First-principles data

Within HSE06 with spin–orbit coupling, free holes in CaGa2As2 (R-3m) is found to have a maximum power factor per unit relaxation time (PF/τ) at room temperature of 2.2 ×10¹⁰ W/(m K² s), a maximum power factor per unit relaxation time (PF/τ) at 600 K of 5.9 ×10¹⁰ W/(m K² s) and a maximum power factor per unit relaxation time (PF/τ) at 900 K of 11 ×10¹⁰ W/(m K² s).
Within r²SCAN with spin–orbit coupling, electrons in Au3P11 (Cm) (remark: The undoped crystal's own electrons and holes change the coefficient by 10 μV/K or more up to 10¹⁸ per cm³ at 600 K and up to 10¹⁹ at 900 K, and the second set's often at heavier doping and lower temperature too. Those values hang on the gap, and on giving electrons and holes the same relaxation time. r2SCAN usually makes a gap too narrow. HSE06 gives these bands a gap of 1.06 eV) is found to have a maximum power factor per unit relaxation time (PF/τ) at room temperature of 14 ×10¹⁰ W/(m K² s), a maximum power factor per unit relaxation time (PF/τ) at 600 K of 31 ×10¹⁰ W/(m K² s) and a maximum power factor per unit relaxation time (PF/τ) at 900 K of 41 ×10¹⁰ W/(m K² s).
Within HSE, free holes in NaNdS2 (R-3m) is found to have a maximum power factor per unit relaxation time (PF/τ) at room temperature of 17 ×10¹⁰ W/(m K² s), a maximum power factor per unit relaxation time (PF/τ) at 600 K of 46 ×10¹⁰ W/(m K² s) and a maximum power factor per unit relaxation time (PF/τ) at 900 K of 72 ×10¹⁰ W/(m K² s).
Free holes in α-Sn (Fd-3m) was studied in HSE06 with spin–orbit coupling, where its (PF/τ)_max (300 K, abs(S) ≥ 100 μV/K) equals 2.9 ×10¹⁰ W/(m K² s), its (PF/τ)_max (600 K, abs(S) ≥ 100 μV/K) equals 12 ×10¹⁰ W/(m K² s) and its (PF/τ)_max (900 K, abs(S) ≥ 100 μV/K) equals 27 ×10¹⁰ W/(m K² s).